Formula	Space group	Theory	Remark	Net moment [μB per atom]
FrCsSe2	P63/mmc, no. 194	DFT (r2SCAN)	-	0.00
orthorhombic-I hafnium oxide	-	DFT (r2SCAN)	-	0.00
Hg4O2BrF	C2, no. 5	r2SCAN+rVV10	-	0.00
NbRe6B3	P63mc, no. 186	DFT (r2SCAN)	-	0.00
U5AlC3	R-3m, no. 166	DFT (r2SCAN)	-	0.00
CrRe3B2	Cmmm, no. 65	DFT (r2SCAN)	-	0.00
YPdAs	Pnma, no. 62	DFT (r2SCAN)	-	0.00
K2HgSnPo4	I-42m, no. 121	r2SCAN+rVV10	-	0.00
sodium hexafluorozirconate	Fddd, no. 70	DFT (r2SCAN)	-	0.00
NiTeO4	P21/c, no. 14	r2SCAN+U	-	0.00
BaOsIr5P2	P4/mmm, no. 123	DFT-PBE	-	0.00
Bi2Cd6O9	P2, no. 3	DFT (r2SCAN)	-	0.00
NaLa2OsO6	P21/c, no. 14	DFT (r2SCAN)	-	0.00
LuCo5P3	Pnma, no. 62	DFT (r2SCAN)	the magnetic order is undecided	0.11
LaMg2Si2	P4/mmm, no. 123	DFT (r2SCAN)	-	0.00
HfZrB4	P6/mmm	DFT (r2SCAN)	-	0.00